At the DFT-PBEsol level, NiFe7B4 (space group Cmm2) shows a density of 7.918 g/cm³, a mean distance to the nearest neighbour of 2.113 Å, a lattice constant a of 4.155 Å, a lattice constant b of 7.026 Å, a lattice constant c of 7.082 Å and a mean distance from the Ni site to its 15 nearest neighbours of 2.456 Å.

According to DFT-PBEsol, HgBeS2 (space group P4/mmm) has a density of 6.606 g/cm³, a mean distance to the nearest neighbour of 2.570 Å, a lattice constant a of 3.658 Å, a lattice constant c of 5.140 Å and a mean distance from the Be site to its 6 nearest neighbours of 2.581 Å.